Calculated properties

With WC, we obtain for rhombohedral TiNiSi₄ (space group #166) a DOS within ~0.2 eV of EF of 0.360 states/eV per atom.
Calculations on C15 NbCr₂ with PBE yield a DOS within ~0.2 eV of EF of 1.109 states/eV per atom.
With PBE, we obtain for trigonal HfNbAlC (space group #164) (+3% [0001] uniaxial strain, lateral dimensions fixed) a DOS within ~0.2 eV of EF of 0.342 states/eV per atom, a strain energy per atom of 11.10 meV per atom and a uniaxial stress σ (positive in tension) of 7.383 GPa.
With LDA, we obtain for hexagonal WNbSe₄ (space group #187) a DOS within ~0.2 eV of EF of 0.483 states/eV per atom.